{"formula": "Sc4AsS3", "sg": "I4/mmm", "xc": "BEEF-vdW", "density of electronic states g(E) within roughly 0.2 eV on either side of the Fermi level [states/eV per atom]": 0.507}
{"formula": "Hf₂C(11-20) surface", "sg": "No. 166", "case": "8.2 Å thin film", "xc": "GGA-PBEsol", "density of electronic states g(E) within roughly 0.2 eV on either side of the Fermi level [states/eV per atom]": 0.744}
{"formula": "FePd₂Au", "sg": "No. 123", "xc": "GGA-PBEsol", "density of electronic states g(E) within roughly 0.2 eV on either side of the Fermi level [states/eV per atom]": 0.669, "average band velocity magnitude at EF [10⁵ m/s]": 4.867, "spin polarisation near the Fermi level [%]": -57.93, "G_VRH [GPa]": 60.25, "modulus of elasticity (Hill average) [GPa]": 163.3, "C11 [GPa]": 280.2}
{"formula": "Mn2CrCGe", "sg": "I4/mcm", "case": "(100) surface, 10.4 Å film", "xc": "r²SCAN", "density of electronic states g(E) within roughly 0.2 eV on either side of the Fermi level [states/eV per atom]": 0.510, "spin polarisation near the Fermi level [%]": -16.21, "maximum spin magnetic moment on a single atom [Bohr magnetons]": 3.325}
{"formula": "Ti₂Al", "case": "(010) film, thickness ≈ 9 Å", "xc": "HSE", "density of electronic states g(E) within roughly 0.2 eV on either side of the Fermi level [states/eV per atom]": 0.731}
{"formula": "Pd₂Cu", "sg": "No. 139", "xc": "r2SCAN+SOC", "density of electronic states g(E) within roughly 0.2 eV on either side of the Fermi level [states/eV per atom]": 1.079, "average band velocity magnitude at EF [10⁵ m/s]": 3.285}
{"formula": "HfZrPd₄In₂(11-20) surface", "sg": "No. 187", "case": "8.9 Å thin film", "xc": "r²SCAN", "density of electronic states g(E) within roughly 0.2 eV on either side of the Fermi level [states/eV per atom]": 0.672}
{"formula": "Ca₃Pd₂In₃Ge(10-10) surface", "sg": "No. 189", "case": "19.7 Å thin film", "xc": "vdW-DF-cx", "density of electronic states g(E) within roughly 0.2 eV on either side of the Fermi level [states/eV per atom]": 0.362}
{"formula": "YMnFeSi₂(100) surface", "sg": "No. 119", "case": "3.8 Å thin film", "xc": "HSE", "density of electronic states g(E) within roughly 0.2 eV on either side of the Fermi level [states/eV per atom]": 0.217, "spin polarisation near the Fermi level [%]": 94.95, "maximum spin magnetic moment on a single atom [Bohr magnetons]": 3.830}
{"formula": "Sc3PdO", "sg": "Cmcm", "case": "(110) surface, 9.5 Å film", "xc": "r²SCAN", "density of electronic states g(E) within roughly 0.2 eV on either side of the Fermi level [states/eV per atom]": 0.781}
{"formula": "SrCa₃Zn₂", "sg": "No. 123", "xc": "r²SCAN", "density of electronic states g(E) within roughly 0.2 eV on either side of the Fermi level [states/eV per atom]": 0.786}
{"formula": "Au2InSn", "sg": "R3m", "xc": "LDA", "density of electronic states g(E) within roughly 0.2 eV on either side of the Fermi level [states/eV per atom]": 0.369, "average band velocity magnitude at EF [10⁵ m/s]": 10.50}